Computed values

With PBE0-D3(BJ)//ωB97X-D3(BJ), we obtain for the gas-phase dissociative electron attachment e⁻ + Zr(vinyl)Cl3 → Zr(vinyl)Cl2⁻ (rearranged) + Cl (remark: not checked against measurements) a minimum energy thermochemically required for the reaction at 0 K of 2.70 eV.

With ωB97M-V//ωB97X-D3(BJ), we obtain for the gas-phase ion-pair formation e⁻ + SnCl3(SMe) → SnCl2(SMe)⁺ + Cl⁻ + e⁻ (remark: not checked against measurements) a minimum energy thermochemically required for the reaction at 0 K of 7.87 eV.

Calculations on dissociative ionization of gas-phase Mo(O)H2 by electron impact to give Mo(O)H⁺ + H + 2e⁻ with CCSD(T)//ωB97X-D3(BJ) (remark: not checked against measurements; some of this molecule's thresholds have a large triples correction) yield a minimum energy thermochemically required for the reaction at 0 K of 10.80 eV.

Calculations on the reaction SiClBr2(g) + e⁻ → SiClBr⁺(g) + Br⁻(g) + e⁻ with PBE0-D3(BJ)//ωB97X-D3(BJ) (remark: not checked against measurements) yield a minimum energy thermochemically required for the reaction at 0 K of 8.36 eV.

Calculations on the gas-phase dissociative electron attachment e⁻ + ZnMe(NEt2) → ZnMe + NEt2⁻ with PBE0-D3(BJ)//ωB97X-D3(BJ) (remark: not checked against measurements) yield a minimum energy thermochemically required for the reaction at 0 K of 2.33 eV.

With B2GP-PLYP-D3(BJ)//ωB97X-D3(BJ), we obtain for the electron-attachment-induced fragmentation of vapor-phase MnF4 into MnF3⁻ and neutral F (remark: not checked against measurements) a minimum energy thermochemically required for the reaction at 0 K of -1.39 eV.

Calculations on the gas-phase dissociative ionization e⁻ + TeH(vinyl) → Te(vinyl)⁺ + H + 2 e⁻ with r2SCAN-D4//ωB97X-D3(BJ) (remark: not checked against measurements) yield a minimum energy thermochemically required for the reaction at 0 K of 10.77 eV.

With ωB97M-V//ωB97X-D3(BJ), we obtain for the gas-phase dissociative ionization e⁻ + Cu(NH2)(acac) → Cu(acac)⁺ + NH2 + 2 e⁻ (acac: acetylacetonato) (remark: not checked against measurements) a minimum energy thermochemically required for the reaction at 0 K of 10.08 eV.

With r2SCAN-D4//ωB97X-D3(BJ), we obtain for the gas-phase dissociative electron attachment e⁻ + CuS → Cu⁻ + S (remark: not checked against measurements) a minimum energy thermochemically required for the reaction at 0 K of 1.94 eV.

Calculations on the electron-attachment-induced fragmentation of vapor-phase TaF(OH) into Ta(OH)⁻ and neutral F with r2SCAN-D4//ωB97X-D3(BJ) (remark: not checked against measurements; a ground state's spin is unsure) yield a minimum energy thermochemically required for the reaction at 0 K of 6.38 eV.

Calculations on the electron-attachment-induced fragmentation of vapor-phase MoOS into MoS⁻ and neutral O with r2SCAN-D4//ωB97X-D3(BJ) (remark: not checked against measurements) yield a minimum energy thermochemically required for the reaction at 0 K of 4.84 eV.

Calculations on the electron-attachment-induced fragmentation of vapor-phase VF5 into VF4⁻ and neutral F with PBE0-D3(BJ)//ωB97X-D3(BJ) (remark: not checked against measurements) yield a minimum energy thermochemically required for the reaction at 0 K of -0.46 eV.

With PBE0-D3(BJ)//ωB97X-D3(BJ), we obtain for dissociative ionization of gas-phase ZrCl3(O2CH) by electron impact to give ZrCl2(O2CH)⁺ + Cl + 2e⁻ (remark: not checked against measurements) a minimum energy thermochemically required for the reaction at 0 K of 11.67 eV.

With ωB97M-V//ωB97X-D3(BJ), we obtain for the electron-attachment-induced fragmentation of vapor-phase FCO into CF⁻ and neutral O (remark: not checked against measurements) a minimum energy thermochemically required for the reaction at 0 K of 6.40 eV.

With r2SCAN-D4//ωB97X-D3(BJ), we obtain for the gas-phase dissociative ionization e⁻ + SiH2(PMe3) → SiH(PMe3)⁺ + H + 2 e⁻ (remark: not checked against measurements) a minimum energy thermochemically required for the reaction at 0 K of 9.56 eV.

Calculations on the gas-phase dissociative electron attachment e⁻ + Ga(NMe2) → Ga⁻ + NMe2 with B2GP-PLYP-D3(BJ)//ωB97X-D3(BJ) (remark: not checked against measurements; an atom's spin-orbit lowering may be too small) yield a minimum energy thermochemically required for the reaction at 0 K of 3.03 eV.

Calculations on Au–S bond cleavage on electron attachment to gas-phase AuS giving S⁻ and neutral Au with ωB97M-V//ωB97X-D3(BJ) (remark: not checked against measurements; includes a large, rough spin-orbit shift) yield a minimum energy thermochemically required for the reaction at 0 K of 0.53 eV.

With ωB97M-V//ωB97X-D3(BJ), we obtain for the gas-phase dissociative ionization e⁻ + VMe → V + CH3⁺ + 2 e⁻ (remark: not checked against measurements; a ground state's spin is unsure) a minimum energy thermochemically required for the reaction at 0 K of 11.95 eV.

With ωB97M-V//ωB97X-D3(BJ), we obtain for the gas-phase ion-pair formation e⁻ + Ru(OMe)3 → Ru(OMe)2⁻ + OCH3⁺ (rearranged) + e⁻ (remark: not checked against measurements) a minimum energy thermochemically required for the reaction at 0 K of 8.39 eV.

Calculations on the gas-phase dissociative electron attachment e⁻ + Si(OMe)2(OEt) → Si(OMe)(OEt)⁻ + OCH3 with ωB97M-V//ωB97X-D3(BJ) (remark: not checked against measurements) yield a minimum energy thermochemically required for the reaction at 0 K of 2.92 eV.

Calculations on the gas-phase dissociative electron attachment e⁻ + GaMe3(OH2) → GaMe3⁻ + H2O with PBE0-D3(BJ)//ωB97X-D3(BJ) (remark: not checked against measurements) yield a minimum energy thermochemically required for the reaction at 0 K of 0.48 eV.

Calculations on the gas-phase dissociative electron attachment e⁻ + EtSH → CH3CH2S + H⁻ (parent molecule: ethanethiol) with CCSD(T)//ωB97X-D3(BJ) (remark: not checked against measurements) yield a minimum energy thermochemically required for the reaction at 0 K of 2.95 eV.

With r2SCAN-D4//ωB97X-D3(BJ), we obtain for the reaction GaOF(g) + e⁻ → GaF⁺(g) + O⁻(g) + e⁻ (remark: not checked against measurements) a minimum energy thermochemically required for the reaction at 0 K of 11.99 eV.

With ωB97M-V//ωB97X-D3(BJ), we obtain for the gas-phase ion-pair formation e⁻ + SnMe(CF3) → Sn(CF3)⁺ + CH3⁻ + e⁻ (remark: not checked against measurements) a minimum energy thermochemically required for the reaction at 0 K of 10.07 eV.